Computed values

WSe2, 6 layers, AbA CaC AbA BcB CaC AbA stacking, sites lettered from the bottom, anions in capitals / r2SCAN+rVV10 (remark: not checked against measurements) / share of the valence band maximum on layer 6 from the bottom 16 % / conduction band minimum relative to the vacuum above (at 0.56 of the way from Γ to K) -3.963 eV / share of the conduction band minimum on layer 1 from the bottom 13 % / share of the conduction band minimum on layer 2 from the bottom 38 % / share of the conduction band minimum on layer 3 from the bottom 31 % / share of the conduction band minimum on layer 4 from the bottom 14 %